Simulation summary

O vacancy with 2 neighboring O replaced by 2 N, near the a-HfO2/a-SiO2 interface, 1.2 angstroms inside the HfO2 (amorphous) from interface 1 by HSE06 hybrid DFT (remark: one site in one model; this method missed its lab check) -> A_iso(177Hf) of the atom with the highest spin population, q = -1 219.0 MHz